Within r2SCAN with semicore states, a Ga atom (bonded to 5 O at 1.87 to 2.04 Å) in amorphous oxide with a metal composition of In:Ga:Zn = 1:1:4 (defect-free, quenched sample 3) (remark: such values missed their lab check; a learned potential made the glass) is found to have a ⁷¹Ga NMR quadrupolar coupling parameter C_Q of -14.1 MHz.
Pt$_2$Al$_3$ [P$\bar{3}$m1] was studied in r2SCAN+rVV10//rev-vdW-DF2 (remark: not checked against measurements), where its Gibbs formation energy at 200 °C, harmonic phonons equals -1.037 eV per atom, its Gibbs formation energy at 300 °C, harmonic phonons equals -1.034 eV per atom and its Gibbs formation energy at 400 °C, harmonic phonons equals -1.030 eV per atom.
O$_2$* dissociation to 2 O* on acac/Ru(0001) at 1.9 acac/nm² (1.59 nm² cell, acac: acetylacetonate) was studied in RPBE//rev-vdW-DF2 (remark: any barrier to entering the layer is left out; no saddle, as the path falls straight to the products), where its apparent barrier along the proposed path, referenced to the gas-phase reactant equals -1.38 eV.
CaCdPb [P$\bar{6}$2m] (r2SCAN structure) was studied in DFT (r2SCAN), where its ballistic-limit conductance per cross-sectional area, current crossing the (0001) plane equals 0.106 ×10¹⁵ S/m², its ballistic-limit conductance per cross-sectional area, current crossing the (10$\bar{1}$0) plane equals 0.133 ×10¹⁵ S/m², its ballistic-limit conductance per cross-sectional area, current crossing the (11$\bar{2}$0) plane equals 0.132 ×10¹⁵ S/m² and its ballistic-limit conductance per cross-sectional area, current crossing the (10$\bar{1}$1) plane equals 0.124 ×10¹⁵ S/m².
Yb-doped orthorhombic Pbcn HfO$_2$ with 6.25% of cation sites doped and charge-compensating O vacancies on 1.56% of O sites (stress-free, one quasi-random Hf30Yb2O63 cell) was studied in DFT (r2SCAN) (remark: not checked against measurements), where its energy above the polar orthorhombic phase (Pca2_1) equals 47.9 meV per formula unit.
The reaction Si-OH + HF → Si-F + H2O of one molecule with one Si-OH bond in amorphous SiO2 with one OH group to six Si (modelled as Si36O75H6) (at one 1.6 Å bond picked for a low product, with the attacked Si bonded to 4 O, and the leaving O to 1 H and 1 Si at an angle of 118° to the bond) was studied in r2SCAN+rVV10 (remark: this method missed its lab check on reaction energies; the glass is a bond-switching model), where its G(products) − G(reactants) at 25 °C with the by-product in the gas phase and each gas at 1 bar equals -0.41 eV, its G(products) − G(reactants) at 400 °C with the by-product in the gas phase and each gas at 1 bar equals -0.46 eV and its G(products) − G(reactants) at 900 °C with the by-product in the gas phase and each gas at 1 bar equals -0.50 eV.
Within r2SCAN ΔSCF on r2SCAN+rVV10 geometries, an S atom (bonded to H and C, and to Ir of the surface; donating an H bond to O) of intact adsorbed BuSH on Ir(111) with a quarter monolayer of O adsorbed at fcc hollows in a (2×2) pattern (coverage 0.98 per nm²) (remark: its lab check passed, but had no case like this) is found to have a S 2p3/2 binding energy (referenced to the Fermi level, calibrated to one measured line) of 163.34 eV.
The reaction O-SiH(NMe2)2* + H2O → O-SiH(NMe2)(OH)* + HNMe2 (co-reactant's ligand exchange; following O-H* + SiH(NMe2)3 → O-SiH(NMe2)2* + HNMe2; the grafted Si is bonded to one O of the surface) on amorphous SiO2 with 4.1 OH per nm² (1.45 nm² cell) was studied in ωB97M-V//r2SCAN+rVV10 with a CCSD(T) cluster correction (remark: not checked against measurements; one patch of a glass that a learned potential made), where its adsorption energy before reaction (negative if bound) equals -0.47 eV and its ΔE$_{rxn}$ from the separated reactants to the separated products equals -0.25 eV.
Within PBEsol (partly with r2SCAN force constants) + T-matrix and Boltzmann transport, interstitial Mn in wurtzite AlN [P63mc] (charge +1, no free-carrier scattering, averaged over directions) (remark: the same calculation in r2SCAN missed its lab check on dopants that give free carriers; the defect's scattering is probably a little low) is found to have a κ$_L$ at room temperature with 1 × 10¹⁷ defects/cm³ of 312 W m⁻¹ K⁻¹, a lattice thermal conductivity at room temperature for a defect concentration of 1 × 10¹⁸ cm⁻³ of 309 W m⁻¹ K⁻¹, a lattice thermal conductivity κ$_l$ (300 K, 1e19 defects/cm³) of 281 W m⁻¹ K⁻¹, a κ$_{latt}$(300 K) at a defect concentration of 1×10²⁰ cm⁻³ of 167 W m⁻¹ K⁻¹ and a phonon thermal conductivity at room temperature and a defect density of 1 × 10²¹ cm⁻³ of 54.1 W m⁻¹ K⁻¹.
the first transition state in the aqueous cleavage of the In-O bond of In(OH)2(H2O)-OIn(OH)2(H2O) (a cluster model of In2O3) by acetic acid (3 further explicit waters, etchant at 1 mol/L, a path on which the metal first binds the new group; at this point: In-O forms) was studied in B3LYP-D4/C-PCM, where its In-O bond distance (bond to the leaving group) equals 2.138 Å, its absolute value of the imaginary frequency equals 55 cm^-1, its d(In–O) of the forming bond equals 2.816 Å and its bond angle between the attacking and departing groups equals 62 degrees.
the gas-phase dissociative electron attachment e⁻ + Mo(NtBu)2(NMe2) → Mo(NtBu)2⁻ + NMe2 was studied in B2GP-PLYP-D3(BJ)//ωB97X-D3(BJ) (remark: not checked against measurements), where its thermodynamic threshold (T = 0 K) equals 2.73 eV.
Within HSE06 on r2SCAN geometries, an In atom (bonded to 4 O; 3.24 Å from the defect) at interstitial H (charge +1; as a hydroxyl; nearest metals Zn at 2.6 Å, In at 2.7 Å, In at 2.7 Å, In at 2.9 Å and Zn at 2.9 Å) in amorphous oxide with a metal composition of In:Ga:Zn = 5:1:6 (remark: such values missed their lab check, which had only other elements; a learned potential made the glass) is found to have a ¹¹⁵In NMR quadrupolar coupling parameter C_Q of 304 MHz.
Within r2SCAN+rVV10, the etch step CH3F(g) → CH3 (on 1 O) + F (on 1 In and 1 Zn) (CH3F breaking its C-F bond) on adsorbate-free amorphous InGaZnO$_4$ (1.16 nm² cell) (remark: one patch of a glass that a learned potential made) is found to have an atomic charge of the reacting In atom at the transition state from Bader analysis of 1.89 e, an atomic charge of the reacting O atom at the transition state from Bader analysis of -1.22 e, an atomic charge of the reacting C atom at the transition state from Bader analysis of 0.18 e and an atomic charge of the reacting F atom at the transition state from Bader analysis of -0.71 e.
the gas-phase reaction Pt(acac)2 → Pt(acac)(CH3) + CH3C(O)CHCO (acac: acetylacetonate) was studied in optB88-vdW//PBE0-D3(BJ) (remark: not checked against measurements), where its reaction enthalpy at 298 K equals 292.6 kJ mol⁻¹.
Mo on Si's site in 3C-SiC [F-43m] (neutral, 2 unpaired electrons, 1e20 defects/cm³) was studied in HSE06 (partly with r2SCAN force constants) + T-matrix and Boltzmann transport (remark: the same calculation in r2SCAN missed its lab check; leaves out scattering by the defect's spin or reorientation; from a small supercell, whose images affect the defect strongly), where its mean phonon relaxation rate due to defect scattering at 2 THz equals 0.78 ns⁻¹, its mean phonon relaxation rate due to defect scattering at 3 THz equals 10 ns⁻¹, its mean phonon relaxation rate due to defect scattering at 4 THz equals 340 ns⁻¹, its mean phonon relaxation rate due to defect scattering at 6 THz equals 87 ns⁻¹, its mean phonon relaxation rate due to defect scattering at 8 THz equals 77 ns⁻¹ and its mean phonon relaxation rate due to defect scattering at 12 THz equals 70 ns⁻¹.
An ordered monolayer of the thiol C11H22S (R-SH → RS* + H*, R = undec-10-enyl, H* on a surface anion) on bare ($\bar{1}$11) surface of the monoclinic polymorph of HfO$_2$ was studied in r2SCAN+rVV10 on rev-vdW-DF2 geometries (remark: this kind of calculation missed its lab check; at one density or more, protons moved, so the layer isn't quite the equation's product), where its surface coverage giving the lowest energy per molecule, out of 2.29 and 4.58 equals 2.29 molecules/nm².